Calculated properties

At the r2SCAN+rVV10 level, antipolar orthorhombic (Pbca) HfO2 with Cr on 12.5% of the cation sites and compensating vacancies on 3.12% of the O sites (stress-free, one quasi-random Hf28Cr4O62 cell) shows a CN_eff(Cr) of 5.7, an average bond length of Cr of 2.027 Å, a CN_eff(Hf) of 6.6, an average bond length of Hf of 2.122 Å, a CN_eff(O) of 3.4 and an average bond length of O of 2.111 Å.